Simulation summary

Q: What does r²SCAN, averaged at 300 K give for AuBr (Cmme)?
A: The average effective mass of holes is 0.55 m0.

Q: What does r²SCAN+rVV10, averaged at 300 K give for Cu2ZrBr6 (R-3)?
A: The average effective mass of holes is 2.41 m0.

Q: What does r²SCAN, averaged at 300 K give for BaMg2N2 (P-3m1)?
A: The average effective mass of holes is 1.00 m0.

Q: What does r²SCAN, averaged at 300 K give for chlorargyrite (AgCl)?
A: The average effective mass of holes is 0.85 m0.

Task: estimate the r²SCAN+rVV10, averaged at 300 K result for VNbO5 (Cmcm).
Answer: average effective mass of holes 4.72 m0

Q: What does r²SCAN, averaged at 300 K give for ZnHgI4 (C2/c)?
A: The average effective mass of holes is 1.60 m0.

Task: estimate the r²SCAN+D4, averaged at 300 K result for Au2SO4 (Ccce).
Answer: average effective mass of holes 0.63 m0

Task: estimate the a calculation of effective masses (r²SCAN on HSE06+D3's structure, without spin-orbit coupling) result for LiCaAs (Pnma).
Answer: average effective mass of holes 0.37 m0, DOS effective mass of electrons m_de 0.80 m0, minimum directional electron effective mass 0.24 m0, electron effective mass in the heaviest direction 1.52 m0, vertical energy gap from the conduction band edge to the next band up 0.53 eV and hole DOS mass 0.43 m0

Task: estimate the r²SCAN+rVV10, averaged at 300 K result for defect chalcopyrite In2HgSe4.
Answer: average effective mass of holes 0.65 m0

Q: What does r²SCAN, averaged at 300 K give for Na2ZrTeO6 (P21/c)?
A: The average effective mass of holes is 4.18 m0.

Q: What does r²SCAN, averaged at 300 K give for NaMgP (Pnma)?
A: The average effective mass of holes is 1.19 m0.

Task: estimate the r²SCAN, averaged at 300 K result for Pb3O4 (Pbam).
Answer: average effective mass of holes 0.578 m0

Q: What does r²SCAN, averaged at 300 K give for Sr2NaSbO (Cmcm)?
A: The average effective mass of holes is 0.61 m0.

Q: What does r²SCAN+rVV10, averaged at 300 K give for AuMn2KAs2 (I4mm)?
A: The average effective mass of holes is 0.44 m0.

Q: What does r²SCAN+rVV10, averaged at 300 K give for CuSi2P3 (Cc)?
A: The average effective mass of holes is 0.54 m0.

Task: estimate the r²SCAN+rVV10, averaged at 300 K result for CuY2RbS4 (Cmcm).
Answer: average effective mass of holes 0.99 m0

Task: estimate the r²SCAN+rVV10, averaged at 300 K result for Zr2Cd5Se4Cl10 (P2).
Answer: average effective mass of holes 0.84 m0

Q: What does r²SCAN+rVV10, averaged at 300 K give for Cr2SeSCl2 (Pmm2)?
A: The average effective mass of holes is 0.61 m0.

Q: What does r²SCAN, averaged at 300 K give for AuCuCl4 (C2/c)?
A: The average effective mass of holes is 12.78 m0.

Q: What does r²SCAN, averaged at 300 K give for rock-salt BaO (Fm-3m)?
A: The average effective mass of holes is 1.05 m0.

Task: estimate the r²SCAN, averaged at 300 K result for tetragonal double perovskite AuAgCs2Cl6.
Answer: average effective mass of holes 0.48 m0

Task: estimate the PBE, averaged at 300 K result for BaTeO3 (R3m).
Answer: average effective mass of holes 0.26 m0

Q: What does r²SCAN, averaged at 300 K give for Cd4P2Se (P42/nmc)?
A: The average effective mass of holes is 0.55 m0.

Q: What does r²SCAN+rVV10, averaged at 300 K give for BiBaLi (P63/mmc)?
A: The average effective mass of holes is 0.36 m0.

Task: estimate the a calculation of effective masses (r²SCAN on HSE06's structure, without spin-orbit coupling) result for Sn2CdCaO6 (R3).
Answer: average effective mass of holes 3.65 m0, DOS effective mass of electrons m_de 0.28 m0, minimum directional electron effective mass 0.28 m0, electron effective mass in the heaviest direction 0.31 m0, vertical energy gap from the conduction band edge to the next band up 4.28 eV and hole DOS mass 6.76 m0

Task: estimate the r²SCAN+rVV10, averaged at 300 K result for NbPdBiO5 (Pm).
Answer: average effective mass of holes 1.94 m0

Q: What does r²SCAN, averaged at 300 K give for Al2SiCN2 (Imm2)?
A: The average effective mass of holes is 0.73 m0.

Task: estimate the r²SCAN+U+rVV10, averaged at 300 K result for rhombohedral CrLaO3.
Answer: average effective mass of holes 4.24 m0

Q: What does a calculation of effective masses (r²SCAN on HSE06's structure, without spin-orbit coupling) give for Zn2SiO4 (I-42m)?
A: The average effective mass of holes is 2.09 m0, the DOS effective mass of electrons m_de is 0.37 m0, the minimum directional electron effective mass is 0.37 m0, the electron effective mass in the heaviest direction is 0.38 m0, the vertical energy gap from the conduction band edge to the next band up is 4.23 eV and the hole DOS mass is 3.31 m0.

Task: estimate the r²SCAN, averaged at 300 K result for InFeN2 (Pna21).
Answer: average effective mass of holes 1.07 m0

Task: estimate the r²SCAN+U, averaged at 300 K result for Mn3Cd2O8 (C2/m).
Answer: average effective mass of holes 3.37 m0

Task: estimate the a calculation of effective masses (r²SCAN on HSE06's structure, without spin-orbit coupling) result for Al2LiSbO6 (R3).
Answer: average effective mass of holes 3.57 m0, DOS effective mass of electrons m_de 0.49 m0, minimum directional electron effective mass 0.48 m0, electron effective mass in the heaviest direction 0.54 m0, vertical energy gap from the conduction band edge to the next band up 3.87 eV and hole DOS mass 10.20 m0